Sr23InW7ReN32 [Cm]
functional: r2SCANh
net magnetic moment μ: 0.00 μB per atom

Ga₄BN₅ [P4̄m2]
functional: r2SCAN
net magnetic moment μ: 0.00 μB per atom

Al₂TaGe [I4/mmm]
functional: r2SCAN
net magnetic moment μ: 0.00 μB per atom

NaHf2N3 [I4/mmm]
functional: r2SCAN
net magnetic moment μ: 0.00 μB per atom